DFT results

Q: What does PBEsol on HSE06 geometries give for a substitutional Tc impurity at the In site in bixbyite In2O3 (charge +2, spin 1, on the In site with 6 O at a mean 2.19 Å, about C2 symmetry, nucleus: In with 6 O at 2.12 to 2.36 Å, 3.87 Å from the atom with the most spin, mean of 2 alike) (remark: the isotropic part lacks core polarization)?
A: The indium-115 isotropic HFC constant is 2.62 MHz and the anisotropic ¹¹⁵In hyperfine interaction constant b (A∥ = a + 2b) is 1.01 MHz.